First-principles data

Compound; Symmetry; Case; Theory; Remark; Result
gas-phase dissociation iPrCp → C8H10 (SMILES CC(C)C1=CC=C[C]1) + H; -; parent molecule: isopropylcyclopentadienyl radical; r2SCAN-D4//ωB97X-D3(BJ); not checked against measurements; energy required to break the bond at T = 0 K 4.67 eV
tetragonal BaPd2As2; No. 123; r2SCAN structure; HSE06 + Boltzmann transport with a constant mean free path; not checked against measurements; "[ρ(B) − ρ(0)]/ρ(0) (orbital, B ⊥ J, mean of three axes, Bλ = 100 T nm) 0.47 %; [ρ(B) − ρ(0)]/ρ(0) (orbital, B ⊥ J, mean of three axes, Bλ = 1000 T nm) 14 %; orbital LMR at B × MFP = 100 T nm (mean of three axes) 0.14 %; orbital LMR at B × MFP = 1000 T nm (mean of three axes) 2.8 %"
AlSb; F-43m; Sc on Al's site at the intrinsic stacking fault on (111), charge 0, relative to its site in the bulk; PBEsol on rescaled r2SCAN geometries (VASP); not checked against measurements; "site energy ΔE in a hexagonal (h) stacking environment, 0.5 Å from the centre of the planar defect towards the cation-terminated face -0.070 eV; site energy E_site in hexagonal (ABA) stacking at a distance of 3.1 Å from the central plane of the fault in the anion-face direction -0.041 eV"
gaseous GaMe2(PH3); -; name: dimethyl(phosphine)gallium; PBE0-D3(BJ)//ωB97X-D3(BJ); not checked against measurements; "IP_vert 6.10 eV; first adiabatic ionization energy 5.23 eV; vertical electron affinity 0.25 eV; EA_ad 0.70 eV; anion vertical detachment energy 1.19 eV"
γ′-Cu3Al; -; -; r2SCAN+rVV10//rev-vdW-DF2; not checked against measurements; "Gibbs free energy of formation at 200 °C (harmonic approximation) -0.201 eV per atom; Gibbs free energy of formation at 300 °C (harmonic approximation) -0.201 eV per atom; Gibbs free energy of formation at 400 °C (harmonic approximation) -0.200 eV per atom"
hexagonal Mg (magnesium); No. 194; shear displacement of 1/3[-1-123] across the (11-22) slip plane; LDA on r2SCAN geometries; not checked against measurements; unstable SFE with both in-plane and out-of-plane relaxation 406 mJ/m²
amorphous In-Ga-Zn oxide (In:Ga:Zn = 1:1:4); -; "O atom (bonded to 1 In, 1 Ga and 1 Zn; 2.72 Å from the defect) at an O vacancy holding one H (charge -1; as H on metal; the missing O was bonded to 1 Ga and 2 Zn; nearest metals Ga at 1.9 Å, Zn at 2.0 Å, Zn at 2.5 Å, Zn at 3.5 Å and Zn at 3.6 Å)"; r2SCAN meta-GGA; "not checked against measurements; a learned potential made the glass; metals trap two of the electrons, and in HSE06 such forms are almost never as stable as charge +1; includes a lasting rearrangement of the glass; without the cell's charged background, about 0.2 eV higher per unit of positive charge; with the core hole its sign may differ"; "O 1s XPS binding energy shift (initial-state approximation) referenced to the mean of all O sites in the defect-free film -0.33 eV; initial-state O 1s core-level shift (CLS) from the same atom's binding energy in the pristine structure 0.04 eV"
Si(100)-(2×1), with one H on each dimer atom, carrying the product of MoO2Br2 → MoOBr2(H)* + O* (with what it took from the surface in brackets); -; reaction MoHOBr2* + H2 → MoH2OBr* + HBr, 1.18 nm² cell; rev-vdW-DF2//r2SCAN+rVV10; not checked against measurements; "Ea from the adsorbed state 0.92 eV; ΔETS (vs. separated reactants) 0.86 eV; reaction energy with the products still adsorbed, referenced to the separated reactants 0.50 eV; energy of the separated products relative to the separated reactants 0.75 eV; product desorption energy 0.25 eV"
orthorhombic HfO2 (hafnium oxide); No. 29; Zr interstitial migration, path: the lowest for long-range travel along one line, charge +4; DFT (PBEsol); "depends on the cell's size; a rival form or path lies close; not checked against measurements"; "pressure derivative of the migration barrier, dE_m/dP -0.9 Å³; dE_m/dε for in-plane biaxial strain, (001) plane (ε > 0 in tension) -15 meV/%; slope of the hopping barrier versus tensile strain for uniaxial loading along [100] -50 meV/%"
amorphous In-Ga-Zn oxide (In:Ga:Zn = 2:1:1); -; "O atom (neighbours In at 2.05 Å (which has 5 O), In at 2.10 Å (5 O), In at 2.12 Å (4 O); 2.32 Å from the defect) at an O vacancy (charge +1; the missing O was bonded to 3 In; nearest metals In at 1.8 Å, In at 2.1 Å, In at 2.3 Å, In at 3.1 Å and Ga at 3.3 Å)"; LAK on r2SCAN geometries; "a learned potential made the glass; it may ionize in a larger cell; this form is never the stable one in HSE06"; "spin-up minus spin-down s-electron count in the atomic PAW sphere 0.009 electrons; np↑ − np↓ within the atomic PAW sphere 0.036 electrons"
bare Ru(0001); -; ordered monolayer of the carboxylic acid C12H24O3 (R-COOH → RCOO* + ½ H2, R = 11-hydroxyundecyl), 4.54 molecules per nm², 2 per cell; rev-vdW-DF2; not checked against measurements; "energy of reaction per attached molecule starting from the unfunctionalised substrate and the gas (negative if downhill) -2.26 eV; reaction energy per unit area relative to the uncoated surface and gas-phase molecules (negative = favorable) -10.2 eV/nm²; bare-substrate work function 5.34 eV"
a-In–Ga–Zn–O with cation ratio In:Ga:Zn = 1:3:6; -; O atom (neighbours Ga at 1.80 Å (which has 4 O), Zn at 1.90 Å (4 O), Zn at 2.13 Å (5 O)), defect-free, quenched sample 2, 1 eV broadening, energy scale calibrated to ZnO's measured peak; LAK with a full core hole on r2SCAN geometries; "not checked against measurements; a learned potential made the glass"; "O K-edge absorption cross section at the 1st of 3 peaks 0.89 Mb; O K-edge absorption cross section at the 2nd of 3 peaks 0.87 Mb; O K-edge absorption cross section at the 3rd of 3 peaks 0.33 Mb"